Simulation summary

La3SbO3 (space group P-1)
functional: r²SCAN
calculated widest band gap in the vicinity of the Fermi level: 1.001 eV
calculated gap between the highest occupied and lowest unoccupied levels: 1.001 eV

In3GaAl4N8 (space group P-4), neutral Ga-on-In antisite (site 2 of 2), 32-atom cell
functional: GGA-PBEsol
calculated widest band gap in the vicinity of the Fermi level: 1.754 eV
calculated gap between the highest occupied and lowest unoccupied levels: 1.754 eV

NaO (space group P6_3/mmc), neutral Cu(i) center, calculated in a cell of 32 atoms
functional: MS-B86bl
calculated widest band gap in the vicinity of the Fermi level: 2.038 eV
calculated gap between the highest occupied and lowest unoccupied levels: 0.110 eV

Al3In2N5 (space group I-4m2)
functional: B3PW91
calculated widest band gap in the vicinity of the Fermi level: 2.972 eV
calculated gap between the highest occupied and lowest unoccupied levels: 2.972 eV